Simulation summary

crystal & case & theory & remark & ionization energy of occupied level 2, counted from the highest, degenerate levels grouped [eV] & ionization energy of occupied level 3, counted from the highest, degenerate levels grouped [eV] & ionization energy of occupied level 4, counted from the highest, degenerate levels grouped [eV] & ionization energy of occupied level 5, counted from the highest, degenerate levels grouped [eV] & ionization energy of occupied level 6, counted from the highest, degenerate levels grouped [eV] & ionization energy of occupied level 7, counted from the highest, degenerate levels grouped [eV] \\
\hline
gaseous SbCl2(NEtMe) & name: dichloro(ethylmethylamido)antimony & G0W0@ωB97X-D3(BJ)//ωB97X-D3(BJ) & not checked against measurements & 10.2 & 11.2 & 11.6 & 12.3 & 12.7 & 13.0 \\
gaseous Ga(vinyl)3 & name: trivinylgallium & G0W0@ωB97X-D3(BJ)//ωB97X-D3(BJ) & not checked against measurements & 10.1 & 10.6 & 12.9 & 13.7 & 14.4 & 15.6 \\
gaseous AlCl2(dmp) & name: dichloro(3-dimethylaminopropyl)aluminium & G0W0@ωB97X-D3(BJ)//ωB97X-D3(BJ) & not checked against measurements & 10.8 & 11.1 & 11.2 & 11.6 & 12.0 & 12.6 \\
gaseous [AlF3]2 & name: aluminium trifluoride dimer & G0W0@ωB97X-D3(BJ)//ωB97X-D3(BJ) & not checked against measurements & 16.2 & 16.9 & 17.7 & 18.0 & 19.0 & 19.8 \\